{"formula": "Hf4VGa3", "sg": "I4/mcm", "case": "(100) surface, 10.4 Å film", "xc": "DFT-HSE06", "mean density of states in a window of roughly ±0.2 eV centred on EF [states/eV per atom]": 0.629}
{"formula": "Cu3In(0001) surface", "sg": "P6_3/mmc", "case": "t_film = 10.7 Å", "xc": "DFT-PBEsol", "mean density of states in a window of roughly ±0.2 eV centred on EF [states/eV per atom]": 0.356}
{"formula": "CoPd3", "sg": "P4/mmm", "xc": "HSE12s", "mean density of states in a window of roughly ±0.2 eV centred on EF [states/eV per atom]": 0.294, "spin polarization ratio near the Fermi energy [%]": -17.99, "largest single-site spin moment (m_max) [Bohr magnetons]": 2.615, "experiment": "CoPd3 (phase not stated): ordered moment = 1.92 μB (for Co, neutron diffraction)"}
{"formula": "MnRh2Ga", "sg": "Fm-3m", "xc": "PBEsol+SOC", "mean density of states in a window of roughly ±0.2 eV centred on EF [states/eV per atom]": 0.646, "largest single-site spin moment (m_max) [Bohr magnetons]": 3.417, "maximum on-site orbital magnetic moment (absolute value) [Bohr magnetons]": 0.033}
{"formula": "Mn5Al", "sg": "Cmmm", "xc": "TM", "mean density of states in a window of roughly ±0.2 eV centred on EF [states/eV per atom]": 0.938, "spin polarization ratio near the Fermi energy [%]": 39.97, "largest single-site spin moment (m_max) [Bohr magnetons]": 2.645}
{"formula": "Cr4Fe(010) surface", "sg": "C2/m", "case": "t_film = 8.0 Å", "xc": "DFT-r2SCAN", "remark": "doubtful", "mean density of states in a window of roughly ±0.2 eV centred on EF [states/eV per atom]": 0.895, "spin polarization ratio near the Fermi energy [%]": 4.69, "largest single-site spin moment (m_max) [Bohr magnetons]": 2.911}
{"formula": "ordered Cs0.5K0.5PtO2(010) surface", "sg": "Amm2", "case": "t_film = 10.2 Å", "xc": "DFT-HSE06", "mean density of states in a window of roughly ±0.2 eV centred on EF [states/eV per atom]": 0.409}
{"formula": "Au3Ag(100) surface", "sg": "I4/mmm", "case": "t_film = 4.1 Å", "xc": "DFT-r2SCAN", "mean density of states in a window of roughly ±0.2 eV centred on EF [states/eV per atom]": 0.291}
{"formula": "W4Cr5", "sg": "I4/mmm", "xc": "HISS", "mean density of states in a window of roughly ±0.2 eV centred on EF [states/eV per atom]": 0.316}
{"formula": "Pd2CuIn(100) surface", "sg": "I4/mmm", "case": "t_film = 6.1 Å", "xc": "optB88-vdW", "mean density of states in a window of roughly ±0.2 eV centred on EF [states/eV per atom]": 0.368}
{"formula": "CsRbO2Cl(010) surface", "sg": "Cm", "case": "t_film = 9.7 Å", "xc": "r2SCAN+D3(BJ)", "mean density of states in a window of roughly ±0.2 eV centred on EF [states/eV per atom]": 1.335}
{"formula": "YGa3Al2", "sg": "P-3m1", "xc": "WC", "mean density of states in a window of roughly ±0.2 eV centred on EF [states/eV per atom]": 0.213}
{"formula": "La2ZnIn(110) surface", "sg": "P4/mmm", "case": "t_film = 8.0 Å", "xc": "rev-vdW-DF2", "mean density of states in a window of roughly ±0.2 eV centred on EF [states/eV per atom]": 1.031}
{"formula": "Ca4Au2Ge", "sg": "R-3m", "xc": "DFT-PBEsol", "mean density of states in a window of roughly ±0.2 eV centred on EF [states/eV per atom]": 0.329, "G_VRH [GPa]": 23.60, "Young's modulus (Voigt–Reuss–Hill average) [GPa]": 59.86, "elastic tensor component C11 [GPa]": 74.53, "elastic tensor component C12 [GPa]": 31.55, "elastic tensor component C13 [GPa]": 26.52}
{"formula": "Ti4C2AsP(11-20) surface", "sg": "P-6m2", "case": "t_film = 6.3 Å", "xc": "r2SCAN+SOC", "mean density of states in a window of roughly ±0.2 eV centred on EF [states/eV per atom]": 0.630}
{"formula": "TaCoNi2", "sg": "I-4m2", "case": "(100) surface, 9.1 Å film", "xc": "DFT (LDA)", "mean density of states in a window of roughly ±0.2 eV centred on EF [states/eV per atom]": 1.062}
{"formula": "PtPd5Cu6(010) surface", "sg": "Cmmm", "case": "t_film = 12.6 Å", "xc": "DFT-HSE06", "remark": "doubtful", "mean density of states in a window of roughly ±0.2 eV centred on EF [states/eV per atom]": 0.368}
{"formula": "Sr2NiCu3Si2(11-20) surface", "sg": "P3m1", "case": "t_film = 6.1 Å", "xc": "DFT-HSE06", "mean density of states in a window of roughly ±0.2 eV centred on EF [states/eV per atom]": 0.480}
{"formula": "MnPd4(110) surface", "sg": "I4/m", "case": "t_film = 12.9 Å", "xc": "DFT-HSE06", "remark": "not the ground state", "mean density of states in a window of roughly ±0.2 eV centred on EF [states/eV per atom]": 0.423, "spin polarization ratio near the Fermi energy [%]": -50.13, "largest single-site spin moment (m_max) [Bohr magnetons]": 4.489}
{"formula": "Sc4SbBi3", "sg": "P2/c", "case": "(110) surface, 10.6 Å film", "xc": "DFT (LDA)", "mean density of states in a window of roughly ±0.2 eV centred on EF [states/eV per atom]": 0.208}
{"formula": "NaO3(110) surface", "sg": "Imm2", "case": "t_film = 13.4 Å", "xc": "DFT-PBEsol", "remark": "doubtful: the cells may differ in a second way, such as a distortion that only some of them made, so their differences needn't come from the stated change", "mean density of states in a window of roughly ±0.2 eV centred on EF [states/eV per atom]": 0.289}
{"formula": "MgHfAs2", "case": "(11-20) slab, slab thickness of about 8 Å, indexed in the ordered cell, As atoms nearest the surface replaced with Bi", "xc": "TASK", "mean density of states in a window of roughly ±0.2 eV centred on EF [states/eV per atom]": 0.270}
{"formula": "LaIn3Bi2(001) surface", "sg": "C2/c", "case": "t_film = 18.4 Å", "xc": "WC", "mean density of states in a window of roughly ±0.2 eV centred on EF [states/eV per atom]": 0.445}
{"formula": "ZrPt7Ge2", "sg": "I4/mmm", "case": "(100) surface, 6.0 Å film", "xc": "r2SCAN+D3(BJ)", "mean density of states in a window of roughly ±0.2 eV centred on EF [states/eV per atom]": 0.479}
{"formula": "RhPdZnGa", "sg": "F-43m", "xc": "DFT-r2SCAN", "mean density of states in a window of roughly ±0.2 eV centred on EF [states/eV per atom]": 0.445, "mean Fermi velocity ⟨vF⟩ [10⁵ m/s]": 5.371}
{"formula": "YZnGa3", "case": "(100) slab, approximately 8 Å thick", "xc": "DFT-HSE06", "remark": "doubtful", "mean density of states in a window of roughly ±0.2 eV centred on EF [states/eV per atom]": 0.237}
{"formula": "Nb", "case": "(111) film, about 11 Å thick, with Ti for the outermost Nb", "xc": "DFT-r2SCAN", "mean density of states in a window of roughly ±0.2 eV centred on EF [states/eV per atom]": 1.295}
{"formula": "BaGaAl(11-20) surface", "sg": "P-6m2", "case": "t_film = 13.3 Å", "xc": "SCAN+rVV10", "mean density of states in a window of roughly ±0.2 eV centred on EF [states/eV per atom]": 0.703}
{"formula": "CoPd4Al5(110) surface", "sg": "P4/mmm", "case": "t_film = 4.2 Å", "xc": "HISS", "mean density of states in a window of roughly ±0.2 eV centred on EF [states/eV per atom]": 0.241, "spin polarization ratio near the Fermi energy [%]": 2.45, "largest single-site spin moment (m_max) [Bohr magnetons]": 1.827}
{"formula": "RuPt", "sg": "R-3m", "case": "(11-20) surface, 5.4 Å film", "xc": "DFT-r2SCAN", "mean density of states in a window of roughly ±0.2 eV centred on EF [states/eV per atom]": 1.570}
{"formula": "TaNbNi(100) surface", "sg": "Fddd", "case": "t_film = 6.3 Å", "xc": "r2SCAN+SOC", "mean density of states in a window of roughly ±0.2 eV centred on EF [states/eV per atom]": 1.131}
{"formula": "Ba2Sr2Zn", "case": "(001) film, about 13 Å thick (on the ordered crystal's own axes)", "xc": "DFT-PBEsol", "mean density of states in a window of roughly ±0.2 eV centred on EF [states/eV per atom]": 1.159}